Relaxed structures from a DFT study of the MnP-type NiSi(010) / 4 atomic planes of rock-salt TiN(001) / MnP-type NiSi(010) junction

They can include metastable forms and reference structures, such as a clean host or a free molecule. Learned potentials proposed many of the starting structures, and made any amorphous part.

One of the parted halves (71 Ni and 71 Si atoms), relaxed in r2SCAN with the first 60 atoms held:
142
Lattice="11.751 0 0 0.5616 12.142 0 0 0 45" pbc="T T F"
Si 10.04 0.251 6.5
Ni 6.264 0.564 6.5
Si 1.44 0.651 6.5
Ni 3.647 1.17 6.5
Si 5.452 2.68 6.5
Ni 1.676 2.992 6.5
Si 8.603 3.08 6.5
Ni 10.81 3.599 6.5
Si 0.864 5.108 6.5
Ni 8.838 5.42 6.5
Si 4.015 5.508 6.5
Ni 6.222 6.027 6.5
Si 8.027 7.536 6.5
Ni 4.25 7.849 6.5
Si 11.178 7.937 6.5
Ni 1.634 8.456 6.5
Si 3.439 9.965 6.5
Ni 11.413 10.277 6.5
Si 6.59 10.365 6.5
Ni 8.797 10.884 6.5
Si 7.971 0.305 8.167
Ni 9.777 1.814 8.167
Si 0.233 2.333 8.167
Ni 7.16 2.421 8.167
Si 3.383 2.733 8.167
Ni 5.188 4.243 8.167
Ni 2.572 4.849 8.167
Si 7.396 4.762 8.167
Si 10.546 5.162 8.167
Ni 0.6 6.671 8.167
Si 2.807 7.19 8.167
Ni 9.735 7.278 8.167
Si 5.958 7.59 8.167
Ni 7.763 9.1 8.167
Si 9.97 9.618 8.167
Ni 5.147 9.706 8.167
Si 1.37 10.019 8.167
Ni 3.175 11.528 8.167
Si 5.382 12.047 8.167
Ni 12.31 12.135 8.167
Si 10.04 0.251 9.835
Ni 6.264 0.564 9.835
Si 1.44 0.651 9.835
Ni 3.647 1.17 9.835
Si 5.452 2.68 9.835
Ni 1.676 2.992 9.835
Si 8.603 3.08 9.835
Ni 10.81 3.599 9.835
Si 0.864 5.108 9.835
Ni 8.838 5.42 9.835
Si 4.015 5.508 9.835
Ni 6.222 6.027 9.835
Si 8.027 7.536 9.835
Ni 4.25 7.849 9.835
Si 11.178 7.937 9.835
Ni 1.634 8.456 9.835
Si 3.439 9.965 9.835
Ni 11.413 10.277 9.835
Si 6.59 10.365 9.835
Ni 8.797 10.884 9.835
Si 7.966 0.3 11.486
Ni 9.773 1.808 11.489
Si 0.231 2.3 11.472
Ni 7.154 2.42 11.48
Si 3.379 2.735 11.481
Ni 5.17 4.249 11.496
Si 7.383 4.775 11.482
Ni 2.561 4.871 11.485
Si 10.554 5.202 11.468
Ni 0.593 6.701 11.503
Si 2.8 7.221 11.512
Ni 9.727 7.303 11.512
Si 5.958 7.607 11.496
Ni 7.75 9.103 11.501
Si 9.974 9.613 11.502
Ni 5.137 9.703 11.506
Si 1.381 9.988 11.529
Ni 3.168 11.504 11.519
Si 5.379 12.011 11.49
Ni 0.573 12.112 11.497
Si 10.058 0.206 13.118
Ni 6.256 0.515 13.137
Ni 3.657 1.135 13.134
Si 5.417 2.614 13.085
Ni 1.672 2.997 13.085
Si 8.625 3.15 13.074
Ni 10.832 3.624 13.076
Ni 8.84 5.453 13.127
Si 3.991 5.557 13.133
Ni 6.217 6.055 13.133
Ni 8.78 10.863 13.135
Si 1.456 0.65 13.173
Si 0.83 5.125 13.151
Si 8.01 7.56 13.203
Ni 4.255 7.859 13.184
Si 11.172 7.92 13.226
Ni 1.638 8.465 13.235
Si 3.484 9.97 13.243
Si 6.563 10.321 13.237
Ni 11.425 10.258 13.177
Ni 9.808 1.856 14.6
Ni 7.158 2.447 14.621
Ni 5.164 4.231 14.626
Si 8.023 0.374 14.739
Si 7.367 4.712 14.743
Ni 2.517 4.829 14.735
Ni 0.022 0.055 14.835
Si 0.257 2.389 14.792
Si 3.38 2.753 14.765
Si 10.489 5.101 14.848
Si 9.887 9.653 14.805
Ni 0.555 6.614 14.907
Si 2.792 7.135 14.857
Ni 9.714 7.232 14.859
Si 5.899 7.542 14.93
Ni 7.704 9.057 14.902
Si 1.376 10.092 14.89
Ni 3.226 11.535 14.878
Si 5.446 12.067 14.92
Ni 5.194 9.73 14.994
Ni 6.447 0.774 16.342
Ni 3.756 1.267 16.341
Ni 6.172 5.777 16.348
Ni 1.682 8.451 16.307
Ni 11.336 10.375 16.319
Si 10.029 0.493 16.427
Si 1.538 0.794 16.38
Si 5.435 2.826 16.401
Ni 1.764 3.02 16.363
Ni 10.731 3.436 16.351
Ni 8.785 5.143 16.354
Si 3.944 5.395 16.402
Ni 8.924 11.122 16.42
Si 8.489 2.824 16.461
Si 0.701 4.954 16.451
Si 7.896 7.211 16.484
Ni 4.233 7.664 16.468
Si 11.279 8.031 16.481
Si 3.341 9.948 16.586
Si 6.775 10.612 16.604
Ni 9.305 8.823 16.86
Si 5.22 9.299 17.703

One of the parted halves (64 N, 71 Ni, 71 Si and 64 Ti atoms), relaxed in r2SCAN with the first 60 atoms held:
270
Lattice="11.751 0 0 0.5616 12.142 0 0 0 45" pbc="T T F"
Si 8.006 0.553 34.219
Ni 4.23 0.866 34.219
Si 11.157 0.953 34.219
Ni 1.613 1.472 34.219
Si 3.418 2.982 34.219
Ni 11.393 3.294 34.219
Si 6.569 3.382 34.219
Ni 8.776 3.901 34.219
Si 10.581 5.41 34.219
Ni 6.804 5.722 34.219
Si 1.981 5.81 34.219
Ni 4.188 6.329 34.219
Si 5.993 7.838 34.219
Ni 2.216 8.151 34.219
Si 9.144 8.239 34.219
Ni 11.351 8.758 34.219
Si 1.405 10.267 34.219
Ni 9.379 10.579 34.219
Si 4.556 10.667 34.219
Ni 6.763 11.186 34.219
Si 2.787 0.207 35.886
Ni 9.714 0.295 35.886
Si 5.937 0.607 35.886
Ni 7.742 2.116 35.886
Si 9.95 2.635 35.886
Ni 5.126 2.723 35.886
Si 1.349 3.035 35.886
Ni 3.154 4.545 35.886
Si 5.361 5.064 35.886
Ni 0.538 5.151 35.886
Si 8.512 5.464 35.886
Ni 10.317 6.973 35.886
Si 0.773 7.492 35.886
Ni 7.701 7.58 35.886
Si 3.924 7.892 35.886
Ni 5.729 9.402 35.886
Si 7.936 9.92 35.886
Ni 3.113 10.008 35.886
Si 11.087 10.321 35.886
Ni 1.141 11.83 35.886
Si 8.006 0.553 37.553
Ni 4.23 0.866 37.553
Si 11.157 0.953 37.553
Ni 1.613 1.472 37.553
Si 3.418 2.982 37.553
Ni 11.393 3.294 37.553
Si 6.569 3.382 37.553
Ni 8.776 3.901 37.553
Si 10.581 5.41 37.553
Ni 6.804 5.722 37.553
Si 1.981 5.81 37.553
Ni 4.188 6.329 37.553
Si 5.993 7.838 37.553
Ni 2.216 8.151 37.553
Si 9.144 8.239 37.553
Ni 11.351 8.758 37.553
Si 1.405 10.267 37.553
Ni 9.379 10.579 37.553
Si 4.556 10.667 37.553
Ni 6.763 11.186 37.553
N 2.512 3.028 18.808
N 5.445 3.028 18.766
N 8.394 3.029 18.757
N 11.334 3.026 18.784
N 2.655 6.075 18.796
N 5.59 6.078 18.787
N 8.535 6.075 18.763
N 11.474 6.07 18.794
N 2.795 9.113 18.847
N 5.726 9.107 18.813
N 8.671 9.103 18.794
N 11.617 9.11 18.815
N 5.861 12.129 18.808
N 8.816 12.133 18.775
N 11.761 12.135 18.822
Ti 6.852 1.511 18.93
Ti 9.794 1.512 18.944
Ti 6.991 4.557 18.923
Ti 9.94 4.55 18.929
N 2.933 12.13 18.851
Ti 0.978 1.514 18.995
Ti 3.91 1.51 18.976
Ti 1.123 4.55 18.962
Ti 4.048 4.552 18.964
Ti 1.26 7.587 18.979
Ti 4.199 7.592 18.988
Ti 7.129 7.589 18.96
Ti 10.064 7.588 18.952
Ti 1.4 10.621 19.017
Ti 4.331 10.62 19.012
Ti 7.264 10.611 18.972
Ti 10.212 10.621 18.976
N 6.853 1.516 20.899
N 9.79 1.515 20.918
Ti 5.463 3.045 20.935
Ti 8.387 3.035 20.929
N 1.116 4.548 20.95
N 9.929 4.549 20.912
N 4.056 4.554 20.95
N 6.995 4.553 20.903
Ti 8.528 6.066 20.929
N 1.256 7.586 20.947
N 10.064 7.582 20.93
Ti 2.376 0 21.044
Ti 11.186 0.003 21.022
N 0.976 1.516 20.982
N 3.915 1.517 20.951
Ti 2.521 3.033 21.001
Ti 11.334 3.036 20.961
Ti 2.654 6.063 20.976
Ti 5.604 6.072 20.968
Ti 11.461 6.06 20.979
N 4.194 7.585 20.974
N 7.135 7.586 20.964
Ti 5.738 9.1 20.991
Ti 8.669 9.097 20.976
Ti 11.604 9.103 21.01
N 1.397 10.623 21.001
N 4.334 10.619 21.01
N 7.271 10.617 20.959
N 10.21 10.62 20.953
Ti 5.871 12.133 20.998
Ti 8.81 12.138 20.955
Ti 2.796 9.104 21.05
Ti 3.915 1.527 23.046
Ti 6.857 1.516 22.993
Ti 9.791 1.504 23.037
Ti 9.908 4.52 23.041
Ti 4.053 4.556 23.042
Ti 7.008 4.56 23.007
Ti 1.265 7.588 23.048
Ti 10.039 7.594 23.044
Ti 10.2 10.632 23.044
Ti 0.977 1.521 23.094
N 2.521 3.037 23.129
N 5.455 3.036 23.071
N 8.384 3.021 23.071
N 11.325 3.02 23.124
Ti 1.103 4.532 23.084
N 2.656 6.07 23.132
N 5.6 6.068 23.102
N 8.534 6.065 23.104
N 11.455 6.067 23.061
Ti 4.215 7.591 23.083
Ti 7.144 7.594 23.104
N 5.738 9.106 23.148
N 8.666 9.112 23.13
N 11.604 9.111 23.145
Ti 1.396 10.63 23.104
Ti 4.325 10.597 23.13
Ti 7.276 10.606 23.058
N 5.873 12.135 23.1
N 8.807 12.137 23.079
N 11.752 12.135 23.149
N 2.79 9.101 23.186
N 2.94 12.139 23.194
N 6.831 1.501 25.048
N 7.018 4.548 25.022
N 9.903 4.485 25.042
Ti 5.384 0.098 25.112
N 9.751 1.519 25.098
N 1.092 4.539 25.136
Ti 11.42 6.165 25.098
N 1.215 7.566 25.134
N 10.058 7.601 25.12
Ti 8.221 0.005 25.222
Ti 2.44 0.095 25.239
N 3.964 1.524 25.221
Ti 2.589 3.04 25.223
Ti 5.47 3.004 25.211
Ti 8.303 2.98 25.194
N 4.084 4.566 25.168
Ti 5.639 5.989 25.187
N 4.211 7.579 25.176
N 7.152 7.575 25.169
Ti 2.728 8.991 25.237
Ti 11.558 9.065 25.239
N 7.249 10.634 25.219
N 10.195 10.646 25.217
Ti 11.675 12.129 25.246
N 1.017 1.521 25.255
Ti 11.207 2.92 25.275
Ti 8.556 5.961 25.348
Ti 2.675 6.125 25.273
Ti 8.719 9.124 25.297
Ti 5.756 9.15 25.274
N 4.297 10.588 25.41
N 1.398 10.641 25.534
Si 0.872 4.759 26.896
Si 6.96 7.682 27.04
Ni 4.425 4.665 27.135
Ni 4.454 7.304 27.071
Si 4.656 10.801 27.236
Ni 6.992 11.148 27.256
Ni 1.455 1.661 27.36
Si 1.33 10.261 27.374
Ni 4.298 0.918 27.473
Si 10.418 5.438 27.536
Si 6.564 3.411 27.572
Ni 9.533 10.587 27.572
Si 8.1 0.583 27.691
Si 11.014 1.009 27.678
Ni 8.767 3.878 27.815
Ni 6.783 5.666 27.82
Ni 2.227 8.221 27.785
Si 9.224 8.351 27.783
Si 3.272 2.88 27.858
Ni 11.312 3.292 27.873
Si 2.585 6.003 27.913
Ni 11.432 8.762 27.868
Ni 5.757 9.137 28.418
Si 2.781 0.299 29.026
Ni 3.209 10.142 28.984
Si 5.951 0.494 29.056
Si 7.841 10.026 29.139
Ni 1.187 11.857 29.074
Si 3.959 7.966 29.225
Ni 7.633 2.1 29.29
Ni 5.125 2.648 29.251
Si 1.303 2.934 29.316
Si 5.288 5.049 29.307
Ni 0.582 5.139 29.328
Si 8.502 5.512 29.31
Ni 10.326 6.954 29.255
Si 0.8 7.403 29.273
Si 11.105 10.417 29.276
Ni 9.666 0.287 29.367
Si 9.837 2.572 29.352
Ni 7.719 7.641 29.352
Ni 3.149 4.471 29.466
Si 5.962 7.967 30.742
Ni 4.243 0.755 30.824
Ni 11.394 8.793 30.84
Si 1.478 10.339 30.806
Si 4.562 10.575 30.778
Si 7.939 0.549 30.943
Si 11.201 0.922 30.915
Ni 1.646 1.379 30.938
Ni 11.382 3.275 30.91
Si 6.52 3.406 30.916
Ni 8.739 3.901 30.928
Si 10.573 5.398 30.913
Ni 6.77 5.769 30.884
Ni 4.207 6.382 30.925
Ni 2.257 8.21 30.862
Si 9.191 8.293 30.921
Ni 9.35 10.595 30.928
Ni 6.756 11.202 30.887
Si 3.441 2.843 30.976
Si 1.999 5.871 30.952
Si 2.826 0.16 32.549
Ni 3.151 4.532 32.537
Si 0.78 7.535 32.537
Ni 7.689 7.607 32.513
Ni 5.709 9.41 32.506
Ni 3.109 10.015 32.54
Si 11.107 10.316 32.541
Ni 9.711 0.288 32.558
Si 5.921 0.599 32.565
Ni 7.726 2.128 32.574
Si 9.942 2.622 32.565
Ni 5.124 2.711 32.586
Si 1.342 3.021 32.558
Si 5.366 5.073 32.561
Ni 0.542 5.156 32.562
Si 8.494 5.49 32.56
Ni 10.326 6.985 32.561
Si 3.93 7.921 32.577
Si 7.905 9.936 32.561
Ni 1.153 11.817 32.569

One of the parted halves (71 Ni and 71 Si atoms), relaxed in r2SCAN with the first 60 atoms held:
142
Lattice="11.751 0 0 0.5616 12.142 0 0 0 45" pbc="T T F"
Si 8.006 0.553 34.219
Ni 4.23 0.866 34.219
Si 11.157 0.953 34.219
Ni 1.613 1.472 34.219
Si 3.418 2.982 34.219
Ni 11.393 3.294 34.219
Si 6.569 3.382 34.219
Ni 8.776 3.901 34.219
Si 10.581 5.41 34.219
Ni 6.804 5.722 34.219
Si 1.981 5.81 34.219
Ni 4.188 6.329 34.219
Si 5.993 7.838 34.219
Ni 2.216 8.151 34.219
Si 9.144 8.239 34.219
Ni 11.351 8.758 34.219
Si 1.405 10.267 34.219
Ni 9.379 10.579 34.219
Si 4.556 10.667 34.219
Ni 6.763 11.186 34.219
Si 2.787 0.207 35.886
Ni 9.714 0.295 35.886
Si 5.937 0.607 35.886
Ni 7.742 2.116 35.886
Si 9.95 2.635 35.886
Ni 5.126 2.723 35.886
Si 1.349 3.035 35.886
Ni 3.154 4.545 35.886
Si 5.361 5.064 35.886
Ni 0.538 5.151 35.886
Si 8.512 5.464 35.886
Ni 10.317 6.973 35.886
Si 0.773 7.492 35.886
Ni 7.701 7.58 35.886
Si 3.924 7.892 35.886
Ni 5.729 9.402 35.886
Si 7.936 9.92 35.886
Ni 3.113 10.008 35.886
Si 11.087 10.321 35.886
Ni 1.141 11.83 35.886
Si 8.006 0.553 37.553
Ni 4.23 0.866 37.553
Si 11.157 0.953 37.553
Ni 1.613 1.472 37.553
Si 3.418 2.982 37.553
Ni 11.393 3.294 37.553
Si 6.569 3.382 37.553
Ni 8.776 3.901 37.553
Si 10.581 5.41 37.553
Ni 6.804 5.722 37.553
Si 1.981 5.81 37.553
Ni 4.188 6.329 37.553
Si 5.993 7.838 37.553
Ni 2.216 8.151 37.553
Si 9.144 8.239 37.553
Ni 11.351 8.758 37.553
Si 1.405 10.267 37.553
Ni 9.379 10.579 37.553
Si 4.556 10.667 37.553
Ni 6.763 11.186 37.553
Si 0.61 4.748 26.347
Ni 4.696 4.27 27.194
Si 10.482 5.394 27.469
Si 2.168 6.054 27.451
Si 7.844 0.398 27.604
Si 3.29 2.657 27.571
Ni 11.377 3.113 27.586
Si 6.67 3.478 27.573
Ni 4.316 6.568 27.632
Si 5.983 8.081 27.628
Si 4.442 10.412 27.593
Ni 4.178 0.588 27.7
Si 11.09 0.844 27.654
Ni 1.566 1.226 27.707
Ni 8.824 3.897 27.746
Ni 6.728 5.822 27.734
Ni 2.4 8.359 27.711
Si 9.237 8.378 27.673
Ni 11.457 8.852 27.712
Si 1.385 10.408 27.653
Ni 9.464 10.604 27.691
Ni 6.685 11.021 27.701
Ni 7.697 2.059 29.146
Si 1.291 2.989 29.124
Ni 0.585 5.176 29.061
Si 0.837 7.512 29.133
Si 5.88 0.545 29.206
Si 9.934 2.581 29.197
Ni 5.107 2.677 29.194
Ni 3.096 4.502 29.153
Si 5.279 5.1 29.248
Si 8.518 5.536 29.164
Ni 10.367 6.98 29.176
Ni 7.726 7.641 29.222
Si 2.759 0.157 29.31
Ni 9.659 0.274 29.316
Si 3.977 7.961 29.314
Si 7.96 9.975 29.263
Si 11.082 10.339 29.287
Ni 3.11 10.033 29.432
Ni 1.117 11.818 29.425
Ni 5.761 9.444 29.455
Si 6.563 3.365 30.828
Ni 8.78 3.909 30.819
Si 10.626 5.415 30.811
Si 1.954 5.767 30.817
Si 7.973 0.571 30.902
Ni 4.231 0.898 30.927
Si 11.133 1.001 30.918
Ni 1.608 1.5 30.92
Si 3.402 3.005 30.851
Ni 11.398 3.304 30.87
Ni 6.816 5.704 30.878
Ni 4.171 6.308 30.918
Si 6.01 7.793 30.936
Ni 2.208 8.102 30.915
Si 9.16 8.237 30.882
Ni 11.36 8.722 30.919
Si 1.369 10.202 30.968
Ni 9.376 10.584 30.969
Si 4.577 10.737 30.979
Ni 6.785 11.212 30.979
Ni 5.118 2.748 32.542
Si 9.943 2.666 32.542
Ni 0.529 5.148 32.548
Si 8.524 5.434 32.525
Ni 10.31 6.949 32.534
Si 2.774 0.221 32.571
Ni 9.703 0.316 32.569
Si 5.945 0.648 32.586
Ni 7.735 2.146 32.55
Si 1.349 3.051 32.557
Ni 3.141 4.548 32.552
Si 5.365 5.058 32.552
Si 0.77 7.456 32.563
Ni 7.715 7.557 32.557
Si 3.919 7.887 32.567
Ni 5.726 9.395 32.564
Si 7.935 9.887 32.582
Ni 3.107 10.007 32.574
Si 11.083 10.322 32.573
Ni 1.122 11.836 32.557

One of the parted halves (70 Ni and 70 Si atoms), relaxed in r2SCAN with the first 60 atoms held:
140
Lattice="11.751 0 0 0.5616 12.142 0 0 0 45" pbc="T T F"
Si 8.006 0.553 34.219
Ni 4.23 0.866 34.219
Si 11.157 0.953 34.219
Ni 1.613 1.472 34.219
Si 3.418 2.982 34.219
Ni 11.393 3.294 34.219
Si 6.569 3.382 34.219
Ni 8.776 3.901 34.219
Si 10.581 5.41 34.219
Ni 6.804 5.722 34.219
Si 1.981 5.81 34.219
Ni 4.188 6.329 34.219
Si 5.993 7.838 34.219
Ni 2.216 8.151 34.219
Si 9.144 8.239 34.219
Ni 11.351 8.758 34.219
Si 1.405 10.267 34.219
Ni 9.379 10.579 34.219
Si 4.556 10.667 34.219
Ni 6.763 11.186 34.219
Si 2.787 0.207 35.886
Ni 9.714 0.295 35.886
Si 5.937 0.607 35.886
Ni 7.742 2.116 35.886
Si 9.95 2.635 35.886
Ni 5.126 2.723 35.886
Si 1.349 3.035 35.886
Ni 3.154 4.545 35.886
Si 5.361 5.064 35.886
Ni 0.538 5.151 35.886
Si 8.512 5.464 35.886
Ni 10.317 6.973 35.886
Si 0.773 7.492 35.886
Ni 7.701 7.58 35.886
Si 3.924 7.892 35.886
Ni 5.729 9.402 35.886
Si 7.936 9.92 35.886
Ni 3.113 10.008 35.886
Si 11.087 10.321 35.886
Ni 1.141 11.83 35.886
Si 8.006 0.553 37.553
Ni 4.23 0.866 37.553
Si 11.157 0.953 37.553
Ni 1.613 1.472 37.553
Si 3.418 2.982 37.553
Ni 11.393 3.294 37.553
Si 6.569 3.382 37.553
Ni 8.776 3.901 37.553
Si 10.581 5.41 37.553
Ni 6.804 5.722 37.553
Si 1.981 5.81 37.553
Ni 4.188 6.329 37.553
Si 5.993 7.838 37.553
Ni 2.216 8.151 37.553
Si 9.144 8.239 37.553
Ni 11.351 8.758 37.553
Si 1.405 10.267 37.553
Ni 9.379 10.579 37.553
Si 4.556 10.667 37.553
Ni 6.763 11.186 37.553
Si 7.95 0.49 27.637
Si 11.178 1.034 27.638
Si 3.365 2.921 27.637
Si 6.589 3.462 27.636
Si 10.525 5.355 27.635
Si 2.001 5.889 27.637
Si 5.937 7.782 27.636
Si 9.163 8.312 27.636
Si 1.35 10.206 27.635
Si 4.573 10.741 27.635
Ni 4.252 0.853 27.7
Ni 1.636 1.458 27.701
Ni 11.415 3.287 27.701
Ni 8.798 3.889 27.7
Ni 6.828 5.715 27.701
Ni 4.21 6.315 27.7
Ni 2.241 8.141 27.7
Ni 11.372 8.741 27.699
Ni 9.402 10.565 27.701
Ni 6.783 11.168 27.7
Si 2.771 0.212 29.225
Ni 9.722 0.304 29.239
Si 5.921 0.613 29.224
Ni 7.738 2.103 29.241
Si 9.933 2.643 29.224
Ni 5.135 2.732 29.241
Si 1.334 3.044 29.224
Ni 3.152 4.533 29.243
Si 5.347 5.071 29.225
Ni 0.546 5.163 29.241
Si 8.498 5.472 29.226
Ni 10.315 6.961 29.247
Si 0.759 7.501 29.226
Ni 7.709 7.59 29.243
Si 3.909 7.9 29.227
Ni 5.725 9.389 29.246
Si 7.921 9.927 29.226
Ni 3.121 10.017 29.244
Si 11.071 10.327 29.224
Ni 1.137 11.817 29.241
Si 7.999 0.547 30.886
Ni 4.229 0.866 30.918
Si 11.159 0.964 30.885
Ni 1.614 1.472 30.917
Si 3.412 2.975 30.887
Ni 11.393 3.294 30.918
Si 6.571 3.392 30.886
Ni 8.777 3.899 30.918
Si 10.575 5.402 30.888
Ni 6.805 5.722 30.919
Si 1.983 5.821 30.887
Ni 4.189 6.327 30.919
Si 5.986 7.831 30.888
Ni 2.216 8.151 30.92
Si 9.145 8.25 30.887
Ni 11.352 8.757 30.92
Si 1.397 10.26 30.887
Ni 9.379 10.58 30.918
Si 4.557 10.678 30.888
Ni 6.764 11.185 30.92
Si 2.782 0.198 32.565
Ni 9.709 0.301 32.554
Si 5.941 0.615 32.565
Ni 7.732 2.119 32.554
Si 9.945 2.626 32.565
Ni 5.121 2.729 32.554
Si 1.352 3.042 32.564
Ni 3.144 4.547 32.554
Si 5.357 5.054 32.565
Ni 0.533 5.157 32.555
Si 8.516 5.471 32.565
Ni 10.307 6.975 32.555
Si 0.769 7.483 32.565
Ni 7.696 7.586 32.555
Si 3.928 7.9 32.565
Ni 5.719 9.404 32.555
Si 7.932 9.912 32.565
Ni 3.107 10.014 32.555
Si 11.09 10.329 32.565
Ni 1.13 11.832 32.554
